{"formula": "MgSnN2", "sg": "Cm", "xc": "r²SCAN", "remark": "doubtful", "static permittivity": 10}
{"formula": "Rb2AuI", "sg": "R-3m, rhombohedral", "xc": "GAM", "static permittivity": 6}
{"formula": "Cu2ScAlSe4", "sg": "I-42m, tetragonal", "xc": "r²SCAN", "static permittivity": 10}
{"formula": "AcSCl", "sg": "F-43m, cubic", "xc": "GGA-PBEsol", "static permittivity": 12}
{"formula": "CsIrS2", "sg": "P-3m1, trigonal", "xc": "r²SCAN+D3(BJ)-ATM", "static permittivity": 11}
{"formula": "Zn2GaNO2", "sg": "Cmc21", "xc": "GGA-PBEsol", "remark": "doubtful", "static permittivity": 11}
{"formula": "lithium niobite (LiNbO2)", "case": "-3% uniaxial strain along [11-20], other dimensions held", "xc": "GGA-PBEsol", "static permittivity": 14}
{"formula": "CsRbZnS", "sg": "F-43m, cubic", "xc": "r²SCAN", "remark": "doubtful: two programs disagree under PBEsol", "static permittivity": 24}
{"formula": "InTaO4", "sg": "C2/m, monoclinic", "case": "+1.5% uniaxial strain along [010]", "xc": "GGA-PBEsol", "static permittivity": 17}
{"formula": "NaGaIn2Cl6", "sg": "R-3, rhombohedral", "xc": "GGA-PBEsol", "static permittivity": 18}
{"formula": "LiCd2InTeSe3", "sg": "Cm", "xc": "GGA-PBEsol", "remark": "doubtful", "static permittivity": 10}
{"formula": "ordered Zn0.25Cd0.75S", "sg": "I-42m, tetragonal", "xc": "GGA-PBEsol", "remark": "doubtful", "static permittivity": 10}
{"formula": "Ca2PtO4", "sg": "Cmmm, orthorhombic", "xc": "r²SCAN+D3(BJ)-ATM", "static permittivity": 9}
{"formula": "ordered Mg0.25Cd0.5Hg0.25S", "sg": "I-42m, tetragonal", "case": "+1% biaxial strain in the (001) plane", "xc": "GGA-PBEsol", "remark": "doubtful", "static permittivity": 11}
{"formula": "Y2SiMoO8", "sg": "I-4, tetragonal", "case": "+2.4% biaxial strain in the (001) plane", "xc": "r²SCAN", "static permittivity": 16}
{"formula": "K2TiO3", "sg": "Imm2, orthorhombic", "xc": "GGA-PBEsol", "static permittivity": 13}